First-principles data

| crystal | symmetry | observed | method | result |
|---|---|---|---|---|
| Li2PoF6 | P-31m | - | r²SCAN | ε∞ 2.55; lowest zone-centre optical mode frequency 84 cm^-1; highest optical phonon frequency for q → 0 including the nonanalytic term 559 cm^-1; mean polar phonon frequency 207 cm^-1 |
| Ac2Hg2TlGa5 | P-4m2 | - | r²SCAN | E_f -0.46 eV atom⁻¹ |
| NaAgO | I4/mmm | - | DD-r2SCANH with spin-orbit coupling | offset of the lowest direct gap above the band gap computed with DD-r²SCANH 0.11 eV |
| AuBr | P42/ncm | - | r2SCAN+D4 | magnetic moment per atom 0.00 μB per atom |
| Ge3As2Te6 | R-3m | density 6.29 g/cm³ (trigonal, X-ray density) | r2SCAN+rVV10 | mass density 6.31 g/cm³; energy relative to competing phases 33 meV/atom; cohesive energy (E_coh) 3.04 eV atom⁻¹ |
| PuCo6Ni6B6 | R-3m | - | r²SCAN | V/N 9.8 Å3/atom |
| Sr7H12Br2 | P-6 | - | r²SCAN | E_f -0.94 eV atom⁻¹ |
| LaIr2Ge2 | P4/nmm | - | r²SCAN | V/N 18.7 Å3/atom |